DFT results

Within r2SCAN, the (11-20) surface of R8 Si [R-3] (7.0 Å film, hydrogen-capped) is found to have a theoretical smallest valence-to-conduction band gap at the same k-point of 1.680 eV. Experimentally, bulk Si (phase not stated) has a smallest direct gap of 3.4 eV (4.2 K, at Γ point).
Within PBEsol, a film with its surfaces parallel to the (111) planes of lithium telluride (~11 Å thick, outermost Li replaced by In) is found to have a theoretical smallest valence-to-conduction band gap at the same k-point of 1.885 eV.
Within PBE, a (010) slab of ordered Hf0.5Zr0.5O2 [No. 11] (film thickness 3.6 Å) is found to have a theoretical smallest valence-to-conduction band gap at the same k-point of 3.642 eV.
Within HSEsol, a nanosheet of NaBiAsBr [No. 160] (1L nanosheet) is found to have a theoretical smallest valence-to-conduction band gap at the same k-point of 0.895 eV.
A (11-20) slab of ordered Mg0.5Zn0.5Te [No. 160] (film thickness 6.6 Å) was studied in HSE06@PBE, where its theoretical smallest valence-to-conduction band gap at the same k-point equals 2.766 eV.
Within PBE0@PBE, the (11-20) surface of MgCdTe2 [P3m1] (9.2 Å film) is found to have a theoretical smallest valence-to-conduction band gap at the same k-point of 3.525 eV.
Within PBEsol+D3, a nanosheet of CuSbPCl [No. 156] (1L nanosheet) is found to have a theoretical smallest valence-to-conduction band gap at the same k-point of 0.976 eV.
A (110) slab of thortveitite-type indium germanate (film thickness 15.7 Å) was studied in PBE0@PBE, where its theoretical smallest valence-to-conduction band gap at the same k-point equals 4.311 eV. In experiments on bulk In2Ge2O7 (C2/m), the band gap is 4.43 eV.
A sheet of Bi2SSeTe [R3m] (3 layers) was studied in PW91, where its theoretical smallest valence-to-conduction band gap at the same k-point equals 0.246 eV.
ordered Ge0.5Si0.5O2 [No. 18] was studied in PBEsol, where its theoretical smallest valence-to-conduction band gap at the same k-point equals 2.853 eV.
Within HSE06, a (11-20) slab of ordered In0.5Ga0.5As [No. 156] (film thickness 4.1 Å) is found to have a theoretical smallest valence-to-conduction band gap at the same k-point of 2.445 eV. Experimentally, In0.5Ga0.5As (alloy, F-43m) has a band gap of 0.72 eV (polycrystal, 300 K, direct, n = 5e16 to 2.5e18 cm-3, photoconductivity).
Within PBE+D4, a (101) slab of bismuth oxytelluride [No. 139] (film thickness 11.5 Å) is found to have a theoretical smallest valence-to-conduction band gap at the same k-point of 0.639 eV.